Compound; Space group; Theory; Mixing enthalpy with respect to Pmm2 InGa3As2P2 and Pmm2 InAl3As2P2 [meV atom⁻¹]
Ga2AlInAs2P2; Pm, No. 6; GFN1-xTB (tight binding); -26.91